Simulation summary

r2SCAN gives Ru-capped fcc Cu(100) (thin cap, melt-quenched) (layer loading 30 atoms per square nanometre, mean of 2 model structures, 102 Å² cell in plane) (remark: a learned potential made the layer) an average interfacial Cu-Ru bond length (added atoms to substrate) of 2.75 Å.